| Formula | Symmetry | System | Functional | Bader charge of the Fe atom (defect charge +5) [e] | Bader charge of the Fe atom (defect charge +4) [e] | Bader charge of the Fe atom (defect charge +3) [e] | Bader charge of the Fe atom (defect charge 0) [e] |
|---|---|---|---|---|---|---|---|
| Pb2ZrTiO6 (PZT 50/50) | R3m, #160 | interstitial Fe (Fe(i)) | r2SCAN meta-GGA | 1.61 | 1.64 | 1.48 | 0.73 |